- Mg₃TiPd₄ in P4/mmm, No. 123: BLYP (remark: doubtful) DOS within ~0.2 eV of E_F 0.607 states/eV per atom
- VW₂ in I4/mmm, No. 139: DFT (r2SCAN) DOS within ~0.2 eV of E_F 0.444 states/eV per atom, mean Fermi speed 6.897 10⁵ m/s, Drude plasma energy ħω_p averaged over directions 6.936 eV, ω_p (basal plane) 7.023 eV, intraband plasma frequency ω_p (E ∥ c) 6.759 eV, directionally averaged resistivity–mean free path product 8.273 10⁻¹⁶ Ω m²
- VGe in P213: HSE12 DOS within ~0.2 eV of E_F 0.268 states/eV per atom
- CoCuGa₂ in I4̄m2, No. 119: DFT (LDA) DOS within ~0.2 eV of E_F 0.353 states/eV per atom, mean Fermi speed 5.142 10⁵ m/s
- CaGa₃ in Pm3̄m, No. 221: HSEsol DOS within ~0.2 eV of E_F 0.351 states/eV per atom, mean Fermi speed 9.772 10⁵ m/s, G_Hill 39.83 GPa, polycrystalline Young's modulus (Hill) 95.41 GPa, elastic stiffness coefficient c11 97.37 GPa, elastic stiffness coefficient c12 30.19 GPa
- B2 TiCo in Pm-3m, +1% biaxial strain in the (110) plane: hybrid DFT (HSE06) (remark: doubtful) DOS within ~0.2 eV of E_F 0.305 states/eV per atom, spin polarization near E_F 61.19 %, max. atomic spin moment m_s 1.700 μ_B
- ZnPd₂Cu in Fm3̄m, No. 225, +1.6% (110) biaxial strain: DFT (LDA) DOS within ~0.2 eV of E_F 0.180 states/eV per atom, mean Fermi speed 9.305 10⁵ m/s
- HfPdZn₄ in P4/mmm, No. 123: WC DOS within ~0.2 eV of E_F 0.458 states/eV per atom